Crystal; Symmetry; Case; observed; Functional; Remark; Result
TiSnS₃Se; P3m1, no. 156; neutral antisite Se on the S sublattice (SeS) (site 1 of 6), relative to the pure elements, supercell of 36 atoms; -; rVV10; -; formation energy 0.50 eV
Th2S3-type Ti2O3; Pnma; (001) surface, 16.4 Å film; Ti2O3 (R-3c): work function = 3.9 eV (single crystal, (10-12) face, UHV cleaved); DFT (PBE); doubtful; work function 3.48 eV